Ag3Ca4Mg (P4/mmm) | r²SCAN | colour CIELAB (L*) 81 | colour CIELAB (a*) 0.00 | colour CIELAB (b*) 11 | colour CIELAB (C*) 11
HfCrZn4 (F-43m) | r²SCAN | colour CIELAB (L*) 79 | colour CIELAB (a*) 3 | colour CIELAB (b*) 1 | colour CIELAB (C*) 3